Calculated properties

r2SCAN+rVV10//rev-vdW-DF2 gives the bond scission of adsorbed CH3CH2CH2CH2 that gives CH3CH2CHCH2* and H* on ruthenium (10-11) (remark: not checked against measurements) a reaction energy relative to isolated adsorbed species, without coadsorbate interactions of -0.57 eV.
PBE0-D3(BJ) on r2SCAN+rVV10 geometries gives the reaction P=O + HF → P(F)-OH of one molecule with one P=O bond in B- and P-doped silica glass with B:P:Si = 3:2:14 (simulated as Si28B6P4O75) (at one 1.45 Å bond picked as typical, with the attacked P bonded to O at 1.45, O at 1.57, O at 1.57 and O at 1.58 Å, and the double bond's O to P at 1.45 Å, the 2nd of 2 such) (remark: the same calculation in r2SCAN+rVV10 missed its lab check on reaction energies; the glass is a bond-switching model) an energy change on reaction, starting from the free gas and the gas-free glass (negative when favoured) of -0.26 eV.